Computed values

crystal & system & method & remark & quadrupole coupling C_Q of ¹⁷O [MHz] \\
\hline
InGaZnO$_{4}$ in the amorphous phase & O atom (bonded to 2 In and 1 Ga at 1.79 to 2.17 Å), pristine, quenched model 4 & LAK on r2SCAN geometries & such values missed their lab check; a learned potential made the glass & 3.41 \\